Computed values

compound, system, theory, remark, result
hafnon (HfO₄Si), "Si_Hf–Si_Hf, charge -2", r2SCAN meta-GGA, such values missed their lab check; the frozen core may make Si's shifts 10 to 20% too large, "ΔE_B(Si 2p) w.r.t. perfect bulk (initial-state approx., 1 atom, 0.7 Å from defect center) -0.04 eV; ΔE_B(Si 2p) w.r.t. perfect bulk (initial-state approx., 1 atom, 2.1 Å from defect center) -0.33 eV; ΔE_B(Si 2p) w.r.t. perfect bulk (initial-state approx., 1 atom, 3.9 Å from defect center) -1.06 eV; ΔE_B(Si 2p) w.r.t. perfect bulk (initial-state approx., 1 atom, 4.3 Å from defect center) -1.14 eV"
4H-CSi, "B_Si–Ga_Si, 4H polytype, charge 0, on the Si site with 4 C at 1.89 to 1.90 Å", r2SCAN meta-GGA, such values missed their lab check, "ΔE_B(Si 2p) w.r.t. perfect bulk (initial-state approx., 1 atom, 2.7 Å from defect center) 0.00 eV; ΔE_B(C 1s) w.r.t. perfect bulk (initial-state approx., 1 atom, 3.3 Å from defect center) -0.21 eV; ΔE_B(C 1s) w.r.t. perfect bulk (initial-state approx., 1 atom, 3.4 Å from defect center) 0.83 eV; average change in silicon 2p binding energy from its perfect-crystal value for 2 atoms 3.4 Å from the defect center (initial-state approximation) -0.09 eV; ΔE_B(Si 2p) w.r.t. perfect bulk (initial-state approx., 1 atom, 4.0 Å from defect center) -0.02 eV; ΔE_B(Si 2p) w.r.t. perfect bulk (initial-state approx., 1 atom, 4.1 Å from defect center) -0.08 eV"
diamond cubic Si, "Pt_Si–Sn_Si, charge +2", r2SCAN meta-GGA, such values missed their lab check; one k-point can split like atoms by about 0.3 eV; the frozen core may make Si's shifts 10 to 20% too large, "ΔE_B(Si 2p) w.r.t. perfect bulk (initial-state approx., 1 atom, 2.9 Å from defect center) 0.98 eV; average change in silicon 2p binding energy from its perfect-crystal value for 2 atoms 3.0 Å from the defect center (initial-state approximation) 0.85 eV; average change in silicon 2p binding energy from its perfect-crystal value for 3 atoms 3.2 Å from the defect center (initial-state approximation) 0.53 eV; average change in silicon 2p binding energy from its perfect-crystal value for 5 atoms 4.0 Å from the defect center (initial-state approximation) 0.56 eV; average change in silicon 2p binding energy from its perfect-crystal value for 3 atoms 4.8 Å from the defect center (initial-state approximation) 0.51 eV; average change in silicon 2p binding energy from its perfect-crystal value for 3 atoms 5.0 Å from the defect center (initial-state approximation) 0.48 eV"